DFT results

hexagonal LaRu (space group P6₃/mmc), (112̄0) facet, thickness t = 9.7 Å by SOGGA -> work function 2.78 eV
tetragonal NiCu₂Al₃ (space group P4/mmm), (110) facet, thickness t = 10.4 Å by r²SCAN -> work function 4.66 eV
Ru3Rh2CoAl6 (space group Immm), (001) surface, 6.3 Å film by WC -> work function 4.69 eV
Ca2PdAu (space group Fm-3m), (110) surface, 10.0 Å film by GGA-PBEsol -> work function 2.84 eV
tetragonal Nb₅Mo₄Ru (space group P4/mmm), (110) facet, thickness t = 9.0 Å by GAM -> work function 4.32 eV
Bi5SbS3Te6, neutral Bi-on-S antisite (site 2 of 3) in a sheet, 30-atom cell by r²SCAN (remark: doubtful) -> work function 5.32 eV
hexagonal Ba₃Sr₃Ca (space group P6₃/m), (0001) facet, thickness t = 10.3 Å by vdW-DF-cx (remark: doubtful) -> work function 0.79 eV
monoclinic La₃Pt₂Ge₄ (space group C2/m), (010) facet, thickness t = 4.3 Å by HSE -> work function 3.97 eV
Ba2Mg2ScBi4 (space group C2/m), (001) surface, 14.4 Å film by r²SCAN -> work function 2.39 eV
Hf5ZrRu6 (space group Cmmm), (010) surface, 13.6 Å film by HSE -> work function 4.30 eV
Heusler HfNi2Al (space group Fm-3m), (110) surface, 4.3 Å film by HSE -> work function 3.96 eV
orthorhombic ZrNb₂C₂ (space group Immm), (100) facet, thickness t = 8.1 Å by HSE -> work function 3.34 eV
MoCoNi₂, film with its surfaces parallel to the (001) planes, thickness ≈ 8 Å, indexed as {0001} in the underlying hexagonal cell, Ir substituted for the outermost Co by r²SCAN -> work function 5.27 eV
AgP₂VS₆, isolated sheet by WC (remark: not the ground state) -> work function 5.43 eV
tetragonal Ta₂RuNiSn₂ (space group I4̄2d), (110) facet, thickness t = 8.6 Å by GGA-PBEsol -> work function 4.47 eV
tetragonal WCo₂Al (space group P4/mmm), (110) facet, thickness t = 3.8 Å by r²SCAN -> work function 4.63 eV
Mg4Pd2Ag3 (space group P-3m1), (10-10) surface, 15.6 Å film by AM05 -> work function 3.69 eV
hexagonal ZrCoZn (space group P6̄2m), (101̄0) facet, thickness t = 5.9 Å by r²SCAN -> work function 3.74 eV
CrIrNi, film with its surfaces parallel to the (010) planes, around 8 Å in thickness, indices relative to the ordered structure's axes, outermost Cr exchanged for W by GGA-PBEsol -> work function 5.33 eV
Zr₂O, film with its surfaces parallel to the (010) planes, ~8 Å thick, outermost Zr replaced by Hf by HISS (remark: doubtful: this k-mesh is coarse for a metal) -> work function 3.90 eV
monoclinic Nb₄Ru₅Co (space group C2/m), (110) facet, thickness t = 11.9 Å by GGA-PBEsol -> work function 4.21 eV
hexagonal SrPtIn (space group P6̄2m), (101̄0) facet, thickness t = 6.6 Å by HSE -> work function 2.64 eV
AuCu₅, film with its surfaces parallel to the (101̄0) planes, thickness ≈ 12 Å, indexed as {11-20} in the underlying hexagonal cell, Zn substituted for the outermost Cu by r²SCAN -> work function 4.09 eV
hexagonal InAu₂Sb (space group P6̄m2), (112̄0) facet, thickness t = 4.3 Å by sX-LDA -> work function 4.58 eV